Simulation summary

Crystal; Space group; Functional; Result
orthorhombic Cu2Si; No. 65; r²SCAN; "unscreened intraband plasma energy 7.21 eV; lowest unscreened intraband plasma energy over electric-field directions 6.89 eV; lowest plasmon frequency 18.02 eV; localised surface plasmon Q factor (−ε1/ε2) for 633 nm light 0.74; fraction of incident sunlight absorbed by an opaque specimen 29 %; daylight transmission at 10 nm thickness 25 %"
rhombohedral PuIn2NaI6; No. 146; r²SCAN+rVV10; "hole eff. mass (ab plane) 12 m_0; effective mass of holes in the c direction 46 m_0"
CaMnO3; Cmcm; r²SCAN+U; "hull distance 21 meV atom⁻¹; crystallographic density Dx 4.61 g/cm³"
Y3ONSe2; C2/m; r²SCAN; bulk modulus B 80 GPa